Computed values

Crystal  Space group  Method  Result
MgZn2S2Te  Imm2  r2SCAN  enthalpy of formation -0.98 eV per atom
trigonal Ga3N2P  #157  LAK  atomic volume 14.5 Å3/atom